1. cubic KLaHfNbO<sub>6</sub> (space group F-43m): DFT (PBEsol) density of states within about 0.2 eV of the Fermi level 0.247 states/eV per atom
2. orthorhombic TlPI<sub>4</sub> (space group Cmmm): DFT (PBEsol) lowest optical phonon at the zone centre (negative if imaginary) -96.54 cm⁻¹
3. kyanite (Al<sub>2</sub>SiO<sub>5</sub>), at 3 GPa: DFT (PBEsol) calculated smallest direct gap 5.811 eV [experimental value: Al2SiO5 (kyanite, P-1) at ambient pressure: band gap 9.4 eV (300 K, normal-incidence specular reflectance)]
4. Hf2GeSi3 (space group C2): DFT (LDA) energy of formation -0.58 eV per atom
5. tetragonal Cd<sub>2</sub>SeTe (space group P-4m2): DFT (PBE) volume 33.0 Å³ per atom
6. rammelsbergite (NiAs<sub>2</sub>), -0.8% biaxial strain in the (001) plane: PET-MAD-S 1.6 (machine-learned potential) energy relative to the unstrained cell 1.376 meV/atom, mean in-plane stress, positive in tension -1.709 GPa
7. tetragonal LaSc<sub>4</sub>Al<sub>2</sub>N<sub>7</sub> (space group I4mm): PET-MAD-S 1.6 (machine-learned potential) lowest optical phonon at the zone centre (negative if imaginary) -182.2 cm⁻¹
8. NaBiTi2O6 (space group R3), at 4 GPa: SevenNet-0+D3(BJ) (machine-learned potential) enthalpy relative to the P4mm structure -28.53 meV/atom
9. rhombohedral Co<sub>4</sub>SiGe<sub>3</sub> (space group R3), -1% biaxial strain in the (0001) plane: DFT (PBEsol) energy relative to the unstrained cell 2.887 meV/atom, mean in-plane stress, positive in tension -3.912 GPa
10. monoclinic Mg<sub>3</sub>Zn<sub>3</sub>Ga<sub>4</sub>N<sub>8</sub> (space group C2), on the lattice of Mg3Zn3Al4N8: DFT (PBEsol) hole mass (harmonic mean over directions) 1.145 m_e
11. pyrite-type PtBi<sub>2</sub> (space group Pa-3): rev-vdW-DF2 density of states within about 0.4 eV of the Fermi level 0.407 states/eV per atom
12. tetragonal Zn<sub>4</sub>HfSiO<sub>8</sub> (space group I-4): SevenNet-l3i5+D3(BJ) (machine-learned potential) lowest optical phonon at the zone centre (negative if imaginary) 76.04 cm⁻¹